compound & space group & theory & spin magnetic moment μS on the molybdenum atom [μB] \\
\hline
delta-MoN & P63mc & r2SCAN+D4 & 0.00 \\
trimolybdenum heptaantimonide & Im-3m & OFR2 & 0.00 \\
molybdenum(III) bromide & Pmmn & SCAN & 1.96 \\
distorted rutile molybdenum(IV) oxide & - & LAK & 0.56 \\
Mo2S3 & P21/m & vdW-DF2 & 0.00 \\